First-principles data

Crystal	System	Functional	Energy per atom referenced to form 1 in space group P63mc [meV/atom]
sphalerite (zinc sulfide)	-	Stillinger-Weber (force field)	-0.01
moissanite-6H (silicon carbide)	initialized in form 2 of P63mc	PET-OMat-S (machine-learned potential)	-1.70